Computed values

Y5Ir2Ga (space group I4/mcm) by r2SCAN → Ga-site Vzz 0.25 ×10²¹ V/m², Ga-site field-gradient asymmetry parameter 0.00, absolute value of the nuclear quadrupole coupling constant of gallium 1.02 MHz, position of the highest-frequency peak in the gallium NQR spectrum 0.510 MHz
C6H2CdN2O4 (space group P21/c) by r2SCAN+rVV10 → Cd-site Vzz 4.20 ×10²¹ V/m², Cd-site field-gradient asymmetry parameter 0.72
La2Ru2B2C (space group C2/m) by r2SCAN → C-site Vzz -2.24 ×10²¹ V/m², C-site field-gradient asymmetry parameter 0.35
Sr2CoSnO6 (space group P4/mmm) by r2SCAN+U → Sr-site Vzz -0.48 ×10²¹ V/m², Sr-site field-gradient asymmetry parameter 0.34, absolute value of the nuclear quadrupole coupling constant of strontium 3.52 MHz, position of the highest-frequency peak in the strontium NQR spectrum 0.581 MHz, Co-site Vzz 12.5 ×10²¹ V/m², Co-site field-gradient asymmetry parameter 0.07
Zr2TiAu (space group Ama2) by r2SCAN → Ti-site Vzz 1.28 ×10²¹ V/m², Ti-site field-gradient asymmetry parameter 0.44, absolute value of the nuclear quadrupole coupling constant of titanium 7.64 MHz, position of the highest-frequency peak in the titanium NQR spectrum 1.60 MHz
YCu5Zn7 (space group Imm2) by r2SCAN → Y-site Vzz 3.87 ×10²¹ V/m², Y-site field-gradient asymmetry parameter 0.10
FeVSe4 (space group Cm) by r2SCAN+rVV10 → Fe-site Vzz -8.79 ×10²¹ V/m², Fe-site field-gradient asymmetry parameter 0.16, V-site Vzz -4.69 ×10²¹ V/m², V-site field-gradient asymmetry parameter 0.65, absolute value of the nuclear quadrupole coupling constant of vanadium 5.90 MHz, position of the highest-frequency peak in the vanadium NQR spectrum 1.21 MHz
ScMgPd2Ga2 (space group P-3m1) by r2SCAN → Ga-site Vzz 12.4 ×10²¹ V/m², Ga-site field-gradient asymmetry parameter 0.00, absolute value of the nuclear quadrupole coupling constant of gallium 51.2 MHz, position of the highest-frequency peak in the gallium NQR spectrum 25.6 MHz